Computed values

Formula; Space group; System; Method; Remark; Result
L12 Fe3Pt; Pm-3m; Zn substituting for Pt, 1 in 8; PBEsol+DMFT; -; "largest lasting moment of a d shell in the paramagnet 2.270 μB; largest instantaneous moment of a d shell 2.639 μB"
Mg2MnPd3; P-3m1; (10-10) slab, thickness t = 3.8 Å; PBEsol+DMFT; not the ground state; "largest lasting moment of a d shell in the paramagnet 4.046 μB; largest instantaneous moment of a d shell 4.102 μB"
Ti2NiP; P2_1/m; (001) slab, thickness t = 12.9 Å; PBEsol+DMFT; -; "largest lasting moment of a d shell in the paramagnet 0.371 μB; largest instantaneous moment of a d shell 1.677 μB; mass enhancement of the quasiparticles 1.270"
AgCr4MnSe8; I-4m2; S_Se (next to 3 Cr and 1 Mn), 1/16 substitution; PBEsol+DMFT; -; "largest lasting moment of a d shell in the paramagnet 4.398 μB; largest instantaneous moment of a d shell 4.457 μB"
Mo2Si3C5; Cm; -; PBEsol+DMFT; -; "largest lasting moment of a d shell in the paramagnet 0.183 μB; largest instantaneous moment of a d shell 1.737 μB"
NbFe4B2; Cmmm; (100) slab, thickness t = 8.4 Å; PBEsol+DMFT; -; "largest lasting moment of a d shell in the paramagnet 1.965 μB; largest instantaneous moment of a d shell 2.430 μB"
CoAgCu3; R3m; neutral Vac_Cu (next to 3 Ag and 9 Cu), cell size N_atoms = 35; PBEsol+DMFT; -; "largest lasting moment of a d shell in the paramagnet 1.109 μB; largest instantaneous moment of a d shell 1.686 μB"
geikielite (MgTiO3); -; Lu_Mg, 1/8 substitution; PBEsol+DMFT; doubtful: differences from other cells or methods may come from unequal k-meshes, smearings or other settings; "largest lasting moment of a d shell in the paramagnet 0.804 μB; largest instantaneous moment of a d shell 1.370 μB"
Ta2MoO6; P4_2/mnm; (001) slab, thickness t = 4.3 Å; PBEsol+DMFT; -; "largest lasting moment of a d shell in the paramagnet 1.618 μB; largest instantaneous moment of a d shell 2.088 μB"
Sr2Mn3As2O2; I4/mmm; (100) slab, thickness t = 5.8 Å; PBEsol+DMFT; -; "largest lasting moment of a d shell in the paramagnet 4.635 μB; largest instantaneous moment of a d shell 4.672 μB"
LaCuCoP2; I-4m2; (100) slab, thickness t = 3.9 Å; PBEsol+DMFT; -; "largest lasting moment of a d shell in the paramagnet 0.225 μB; largest instantaneous moment of a d shell 1.420 μB; mass enhancement of the quasiparticles 1.168"
6H-BaFeO3; P63/mmc; -; PBEsol+DMFT; -; "largest lasting moment of a d shell in the paramagnet 4.502 μB; largest instantaneous moment of a d shell 4.556 μB"